Computed values

Formula & Space group & System & Functional & Remark & Result \\
\hline
diamond cubic Si & - & Au-B pair (AuSi–BSi), charge 0, spin 1, about C1 symmetry, nucleus: Si with 3 Si at 2.34 to 2.38 Å and 1 Au at 2.48 Å, 4.06 Å from the atom with the most spin & HSE06 & the ground state is unsure; the isotropic part lacks core polarization & ²⁹Si A-tensor principal component of least magnitude -39.3 MHz; ²⁹Si hyperfine parameter A$_{2}$ (principal values ordered by magnitude) -40.1 MHz; largest-magnitude principal value of the ²⁹Si hyperfine tensor -75.5 MHz \\
Mo(110) with half a monolayer of O adsorbed at three-fold hollows in a (2×1) pattern & - & C atom (bonded to 3 H and C; 2.9 Å above the adsorbate-free surface's top heavy atom) of intact adsorbed AlEt3, areal coverage of 0.89 per square nanometer & RPBE ΔSCF on r2SCAN+rVV10 geometries & its lab check passed, but had no case like this; at best metastable, as a reacted form is lower & C 1s core-level binding energy (CLBE, Fermi-level reference, aligned to one measured peak) 284.31 eV \\
otherwise H-covered Si(001)-2×1, with its top two layers of Ge & - & reaction B2H6(g) → BH3* + BH3(g) (dissociative adsorption) at the two atoms of one dimer (bare Ge and bare Ge), 2.36 nm² cell & rev-vdW-DF2//r2SCAN+rVV10 & not checked against measurements & adsorption energy of the reactant before it reacts (negative values mean binding) -0.32 eV; energy of reaction between isolated reactants and isolated products 0.84 eV \\
non-crystalline In-Ga oxide of metal composition In:Ga = 1:2 & - & O atom (neighbours Ga at 1.93 Å (which has 6 O), Ga at 1.97 Å (5 O), Ga at 2.20 Å (4 O), In at 2.21 Å (6 O); 3.07 Å from the defect) at an O vacancy holding one H (charge 0; as H on metal; the missing O was bonded to 2 In and 1 Ga; nearest metals In at 1.8 Å, Ga at 1.9 Å, In at 2.4 Å, Ga at 3.2 Å and Ga at 3.3 Å) & r2SCAN & not checked against measurements; a learned potential made the glass; it may ionize in a larger cell; this form is never the stable one in HSE06 & Fermi contact coupling A$_{iso}$ of ¹⁷O -47.2 MHz; smallest-magnitude ¹⁷O A-tensor principal component -38.2 MHz; intermediate-magnitude ¹⁷O A-tensor principal component -38.3 MHz; ¹⁷O HFC tensor principal value of greatest magnitude -65.2 MHz \\
amorphous phase of In-Ga-Zn-O with 1:1:4 cation stoichiometry & - & O atom (bonded to 1 In, 1 Ga and 2 Zn; 2.62 Å from the defect) at interstitial H (charge -1; as H on metal; nearest metals Zn at 1.6 Å, Zn at 1.7 Å, Zn at 2.9 Å, Ga at 3.2 Å and In at 3.5 Å) & LAK on r2SCAN geometries & such values missed their lab check; a learned potential made the glass; usually not the lowest form at this charge; includes a lasting rearrangement of the glass; the sign means little, as η is near 1 & oxygen-17 quadrupolar coupling C_Q -2.54 MHz \\
CsCl-type Mg$_{0.5}$Hg$_{0.5}$ & - & r2SCAN-optimized geometry & r2SCAN+SOC + Boltzmann transport with a constant mean free path & the same calculation in r2SCAN missed its lab check; the mean Hall coefficient's sign depends on the scattering that is assumed & ordinary R$_{H}$ at 295 K (low-field limit, negative if electron-like) 0.136 ×10⁻¹⁰ m³/C \\
gas-phase dissociative electron attachment e⁻ + MeNO2 → NO2 + CH3⁻ & - & parent molecule: nitromethane & CCSD(T)//ωB97X-D3(BJ) & not checked against measurements & E$_{th}$ (thermochemical, 0 K) 2.49 eV \\
loss of one O atom from adsorbed CO$_{2}$ to the Ru(10-15) surface, leaving CO* and O*, at an oxygen precoverage of 8.9 atoms per nm² & - & simulation cell of 1.35 nm² in the surface plane & RPBE//rev-vdW-DF2 & the barrier may be too high, as the path starts above the reactants' lowest state; the layer rearranges into a higher form than its reference, and a lower one may exist; the search may have missed a lower arrangement of the layer & E$_{a}$,app (from the gas-phase reactant) 1.54 eV \\
SiO$_{2}$ (amorphous, low density) & - & one Kr atom, min.-energy site, 1 cell, d(center–nearest atom) = 3.53 Å in pristine glass, min. contact d(Kr···O) = 3.54 Å & PBE0-D3(BJ) on r2SCAN+rVV10 geometries & not checked against measurements; the glass is a bond-switching model & E(host + dissolved gas) − E(host) − E(free gas) -0.30 eV \\
rhombohedral (R3m) InGaZnO$_{4}$ in which 6.25% of the Ga is replaced by Sn ([Sn] = 7.7×10²⁰ cm⁻³) & - & crystal with separate Ga and Zn layers, neutral dopants in a periodic supercell, undoped r2SCAN lattice parameters, without SOC & r2SCAN & the same calculation in HSE06 missed its lab check & rigid-band blue shift of the absorption edge of the undoped host at the same electron density 1.005 eV; Drude effective mass of the dopant-free host with as many conduction electrons, modelled with rigid bands 0.391 mₑ; unscreened plasma frequency ħω_p (rigid-band model of the undoped host, same electron density) 1.64 eV \\
clean TaC(100) surface with an adsorbed Ru_6 cluster & - & most stable cluster geometry obtained, surface reaction not included & PBEsol & the same calculation in r2SCAN+rVV10 missed its lab check; a larger cell may hold a lower, longer shape & cluster binding energy per atom vs. separated adatoms on the surface (positive = bound) 0.92 eV; ΔE for detaching one adatom to infinite separation on the surface 1.36 eV; ΔE per atom relative to bulk metal 1.18 eV; average binding energy per atom of the supported cluster, free-atom reference (positive = bound) 6.59 eV; splitting energy into 4-atom + 2-atom adsorbed clusters 1.34 eV; splitting energy into 3-atom + 3-atom adsorbed clusters 1.41 eV \\
amorphous Al$_{2}$O$_{3}$ on single-layer WSe$_{2}$ & - & Al atom (bonded to 4 O at 1.69 to 1.78 Å; 6.1 Å into the amorphous Al2O3 from the interface) in a stack & HSE06 ΔSCF on HSE06+D3(BJ) geometries & atoms' shifts narrowly missed their lab check; one small model of the interface; the frozen core made Al's shifts 12% off in test molecules & ΔE$_{B}$(Al 2p) referenced to the average line position inside the a-Al$_{2}$O$_{3}$ layer -0.21 eV \\
amorphous InGaZnO$_{4}$ quenched at 3 K/ps & - & O atom (bonded to 1 Ga and 2 Zn; 2.81 Å from the defect) at interstitial H (charge +1; as a hydroxyl; nearest metals In at 2.3 Å, Zn at 2.4 Å, Zn at 2.4 Å, Ga at 2.7 Å and In at 2.8 Å) & HSE06 on r2SCAN geometries & such values missed their lab check; a learned potential made the glass; includes a lasting rearrangement of the glass & oxygen-17 quadrupolar coupling C_Q 3.71 MHz \\
gas-phase ligand exchange Cu(Me-amd) + BH3 → CuH + BH2N(C(CH3)(NCH3))(CH3) & - & Me-amd: N,N'-dimethylacetamidinate & transition-state theory with Eckart tunneling on PW6B95-D3(BJ)//ωB97X-D3(BJ) & not checked against measurements; in ωB97M-V at 300 °C it's limited by collisions, so only an upper bound; overstated, as the saddle lies below the reactants; the pair may be trapped as a complex & log10 k at 100 °C (high-pressure limit, k in cm³ molecule⁻¹ s⁻¹) -9.2; log10 k at 200 °C (high-pressure limit, k in cm³ molecule⁻¹ s⁻¹) -9.2; log10 k at 300 °C (high-pressure limit, k in cm³ molecule⁻¹ s⁻¹) -9.1; log10 k at 400 °C (high-pressure limit, k in cm³ molecule⁻¹ s⁻¹) -9.1 \\
polar orthorhombic (Pca21) Hf0.5Zr0.5O2 with Ti on 12.5% of the cation sites & - & stress-free, one quasi-random Hf14Zr14Ti4O64 cell, uniform polarization reversal with oxygen crossing the cation planes, through Pbcm & PBEsol & not checked against measurements & ΔE$_{sw}$ (switching barrier) 119.4 meV per formula unit; relative energy of the reversed state (initial state = 0, dopants not redistributed) 0.5 meV per formula unit; P$_{s}$ = ΔP/2 along the c axis 69.0 μC/cm² \\
gas-phase reaction GaH2(vinyl) → GaH3 + C2H2 & - & - & transition-state theory on r2SCAN-D4//PBE0-D3(BJ) & not checked against measurements & log10 of the first-order rate coefficient at the high-pressure limit, in s⁻¹, at 200 °C -8.3; log10 of the first-order rate coefficient at the high-pressure limit, in s⁻¹, at 300 °C -4.5; log10 of the first-order rate coefficient at the high-pressure limit, in s⁻¹, at 400 °C -1.9 \\
Au substituting for Ta in amorphous TaC & - & averaged over sites & RPBE on r2SCAN geometries & not checked against measurements; a learned potential made the glass; some hops end in hardly any well; some hops differ from the host atom's; other atoms move most in some hops; some hops don't start from their lowest state; only 2 sites gave a value; sites were chosen for an easy hop of the host's atom & activation energy offset from tantalum self-diffusion by vacancy hopping (migration energy difference minus vacancy binding energy) -1.88 eV \\
tBuNH2 adsorbed on bare W(110) & - & coverage 0.88 per nm², intact & vdW-DF2 & - & closest bonding distance of adsorbate N to surface W 2.44 Å \\
aqueous-phase [MoO$_{2}$(C$_{2}$H$_{2}$O$_{4}$)(C$_{2}$O$_{4}$)(OH)]− & - & octahedral, singlet, ligand bound by 3 carboxyl O, protonated at carboxyl O ×2; ligand, in any protonation state: oxalate & ωB97M-V/SMD//B3LYP-D4 with 12 explicit outer waters & - & Σq_IAO(outer H2O) -0.06 e \\
reaction Rh(Me-amd)(CO)* → Rh(Me-amd)* + CO* on Si-terminated MnP-type RhSi(011) (axes b < a < c) & - & Me-amd: N,N'-dimethylacetamidinate & rev-vdW-DF2 & - & d$_{TS}$(Rh-C), breaking bond 3.76 Å; imaginary frequency of the transition state (magnitude, rigid slab) 84 cm-1; transition-state net Bader charge of the adsorbate -1.21 e; zero-point vibrational energy correction to the forward reaction barrier -0.03 eV \\
gas-phase reaction W(CO)5(NH3) → W(CO)5 + NH3 & - & - & PBE0-D3(BJ) & this method missed its lab check & BDE at 298 K 138.4 kJ/mol; reaction entropy change at 298 K, 1 bar 142 J/(mol K) \\
the aqueous conversion of [MoF2(OH)2(H2O)2] (distorted octahedral, triplet) to [MoF2(OH)2(H2O)] (trigonal bipyramidal, triplet) & - & balanced by liquid water & r2SCAN-D4/SMD//B3LYP-D4 with no outer waters & not checked against measurements & standard Gibbs energy change (ΔG°, 25 °C) 7.9 kJ/mol \\
amorphous In-Ga-Zn oxide (In:Ga:Zn = 1:2:1) & - & O atom (bonded to 2 Ga and 1 Zn; 2.94 Å from the defect) at an O vacancy holding one H (charge +1; as H on metal; the missing O was bonded to 3 Ga; nearest metals Ga at 1.7 Å, Ga at 2.7 Å, Zn at 3.2 Å, Ga at 3.3 Å and Zn at 3.5 Å) & r2SCAN & not checked against measurements; a learned potential made the glass; without the cell's charged background, about 0.2 eV higher per unit of positive charge; with the core hole its sign may differ & O 1s XPS binding energy shift (initial-state approximation) referenced to the mean of all O sites in the defect-free film -0.10 eV; O 1s binding energy shift in the initial-state approximation, relative to the same atom without the defect -0.18 eV \\
C54 TiSi2 & Fddd & In on Ti's site & PBEsol & not checked against measurements & lowest eigenvalue of the elastic dipole tensor (positive for lattice expansion) 5.6 eV; intermediate principal elastic dipole component (sign convention: positive = expansive) 9.2 eV; maximum eigenvalue of the elastic dipole tensor P$_{ij}$ (positive = expansive) 13.5 eV \\